DFT results

At the DFT (r2SCAN) level, Ga3Al4P7 [R3m] (in the Ga3Al4As7 lattice) shows a mean distance to the nearest neighbour of 2.455 Å and a mean distance from the P site to its 4 nearest neighbours of 2.457 Å.
At the DFT (r2SCAN) level, V2GeSi3 [Amm2] (in the W2GeSi3 lattice) shows a mean distance to the nearest neighbour of 2.591 Å and a mean distance from the V site to its 10 nearest neighbours of 2.635 Å.